Computed values

Formula	Case	Theory	Remark	log10 of the net rate per site in s⁻¹ at 250 °C, for this reaction in the absence of competing ones	log10 of the net rate per site in s⁻¹ at 400 °C, for this reaction in the absence of competing ones	log10 of the net rate per site in s⁻¹ at 550 °C, for this reaction in the absence of competing ones
amorphous HfO2 with 6.7 F per nm²	reaction [C2H6N]* + MoO2Cl2 → Cl* + [C2H6N]MoO2Cl at a full inhibitor layer of (dimethylamino)trimethylsilane (bound by SiMe3(NMe2) + F* → C2H6N* + SiC3H9F; 2.5 per nm²), less one molecule per cell,, 1.19 nm² cell, gas at 10 Pa	transition-state theory on r2SCAN+rVV10	not checked against measurements; one patch of a glass that a learned potential made; other bonds change too; the slab has a lower form; with estimated vibrations	-9.2	-7.3	-6.2